[PBE0-D3(BJ)//ωB97X-D3(BJ)] post-reaction complex for the gas-phase ligand metathesis AlF3 + TiCl4 → AlClF2 + TiCl3F, singlet spin state (remark: not checked against measurements): enthalpy at 298 K with respect to the infinitely separated reactants = -104.5 kJ/mol
[PW6B95-D3(BJ)//ωB97X-D3(BJ)] reactant complex of the gas-phase abstraction Ru(PhEt)(chd) + CH3 → Ru(cyclo[C(CH2CH2)CHCHCHCHCH])(chd) + CH4, doublet; PhEt: ethylbenzene, chd: 1,3-cyclohexadiene (remark: not checked against measurements): enthalpy at 298 K with respect to the infinitely separated reactants = -4.3 kJ/mol